Compound; Space group; Case; Theory; Result
SrPb2Te3 (strontium lead telluride); #164; (11-20)-oriented surface, 11.5 Å film; HSE; "mean distance to the nearest neighbour 3.159 Å; distance between the film's outermost nuclei 9.365 Å; shortest distance between two atoms 3.065 Å"
Fe5Ni6Ge (iron nickel germanide); #71; (0 0 1)-oriented surface, 10.5 Å film; GGA-PBEsol; "mean distance to the nearest neighbour 2.438 Å; distance between the film's outermost nuclei 8.903 Å; shortest distance between two atoms 2.423 Å"
LaPbSbO6; P312; (11-20) surface, 10.9 Å film; HSE; "mean distance to the nearest neighbour 2.021 Å; distance between the film's outermost nuclei 10.01 Å; shortest distance between two atoms 1.887 Å"
Ag-Cu-Al compound AgCu2Al; #59; (0 0 1)-oriented surface, 14.0 Å film; r²SCAN; "mean distance to the nearest neighbour 2.583 Å; distance between the film's outermost nuclei 12.48 Å; shortest distance between two atoms 2.514 Å"
AsScTeY(11-20) slab; #160; 4.0 Å film; r²SCAN; "mean distance to the nearest neighbour 2.665 Å; distance between the film's outermost nuclei 3.156 Å; shortest distance between two atoms 2.545 Å"
In3GaAlSb5 (indium gallium aluminum antimonide); #44; (1 0 0)-oriented surface, 9.0 Å film; HSE; "mean distance to the nearest neighbour 2.729 Å; distance between the film's outermost nuclei 7.469 Å; shortest distance between two atoms 2.645 Å"
ZrWMoN2 (zirconium tungsten molybdenum nitride); #9; (0 1 0)-oriented surface, 10.4 Å film; r²SCAN; "mean distance to the nearest neighbour 2.085 Å; distance between the film's outermost nuclei 9.668 Å; shortest distance between two atoms 1.978 Å"
CuCdAlS3 (copper cadmium aluminum sulfide); #8; (0 1 0)-oriented surface, 3.8 Å film; HSE; "mean distance to the nearest neighbour 2.238 Å; distance between the film's outermost nuclei 2.710 Å; shortest distance between two atoms 2.173 Å"
calcium hafnate (CaHfO3); #148; (0001)-oriented surface, 10.1 Å film; HSE; "mean distance to the nearest neighbour 2.093 Å; distance between the film's outermost nuclei 8.617 Å; shortest distance between two atoms 2.033 Å"
strontium nitride fluoride (Sr2NF); #227; (0 0 1)-oriented surface, 5.3 Å film; HSE; "mean distance to the nearest neighbour 2.483 Å; distance between the film's outermost nuclei 2.650 Å; shortest distance between two atoms 2.447 Å"
YRh2Ga2; -; (100) film, about 8 Å thick (on the ordered crystal's own axes), with Ge for the outermost Ga; GGA-PBEsol; "mean distance to the nearest neighbour 2.531 Å; height between the outermost atoms 7.418 Å; distance from a replaced site to the nearest atom of the rest of the film 2.368 Å"
Co2PdNi2; -; (10-11) film, about 9 Å thick (on the ordered crystal's own axes), with Ru for the outermost Pd; GGA-PBEsol; "mean distance to the nearest neighbour 2.408 Å; height between the outermost atoms 7.937 Å; distance from a replaced site to the nearest atom of the rest of the film 2.472 Å"